Computed values

Compound & Space group & experiment & Method & Elastic modulus C$_{33}$ [GPa] & Elastic modulus C$_{44}$ [GPa] & Poisson's ratio (Hill) & Longitudinal wave velocity of the polycrystalline aggregate [km/s] & v$_t$ (polycrystal) [km/s] & Debye temperature derived from elastic moduli [K] \\
\hline
rhombohedral ScAlO$_3$ (scandium orthoaluminate) & #148 & ScAlO3 (Pnma): longitudinal speed of sound = 9.25 km/s (polycrystal, bulk density 4.15 g/cm3); ScAlO3 (perovskite, Pnma): transverse speed of sound = 5.72 km/s (isotropic aggregate value) & DFT-LDA & 344.0 & 114.1 & 0.296 & 9.420 & 5.071 & 789.8 \\
tetragonal Na$_2$TaNbO$_6$ & #123 & - & RPBE & 408.1 & 76.61 & 0.256 & 7.740 & 4.431 & 626.9 \\